DFT results

cubic Y2O3 (space group Ia-3), Si on Y's site next to a vacancy of O, charge +2, C1 symmetry
functional: r2SCAN
mean distance from Si to 4 O neighbours (for the defect's Si): 1.685 Å
net spin moment: 1 μB

HfZrO4 (space group Pc), Si on Hf's site next to Sr on Hf's site, polar orthorhombic phase, Hf and Zr in alternate (001) planes, charge -2, C1 symmetry
functional: HSE06 at r2SCAN's lattice
mean distance from Si to 4 O neighbours (for the defect's Si): 1.670 Å

A-type lanthanum oxide, Hf_La–Si_La center, charge +2, 4-fold O site, C1 site symmetry slightly distorted from Cs
functional: PBEsol at r2SCAN's lattice
mean distance from Si to 4 O neighbours (for the defect's Si): 1.671 Å

rutile GeO2 (space group P42/mnm), As on Ge's site next to Si on Ge's site, charge -1, C2v symmetry
functional: RPBE at r2SCAN's lattice
mean distance from Si to 4 O neighbours (for the defect's Si): 1.763 Å